Calculated properties

reaction Co(cyclo[CCHCHCHCH])(Cp)* → Co(Cp)* + cyclo[CCHCHCHCH]* on Co/Si-terminated CoSi(100) by rev-vdW-DF2 → transition-state Co–C bond length for the bond being broken 2.55 angstrom, ν‡ (magnitude of the imaginary frequency, fixed slab) 48 cm^-1, net QTAIM charge on the adsorbate in the transition state -0.83 e, change in forward activation energy on including zero-point energy -0.01 eV
detachment of the CCHCHCHCH ring from Co(cyclo[CCHCHCHCH])(CO)2* on Co(0001), with the ring and Co(CO)2 both remaining adsorbed by rev-vdW-DF2 → transition-state Co–C bond length for the bond being broken 2.75 angstrom, ν‡ (magnitude of the imaginary frequency, fixed slab) 38 cm^-1, net QTAIM charge on the adsorbate in the transition state -1.53 e, change in forward activation energy on including zero-point energy -0.05 eV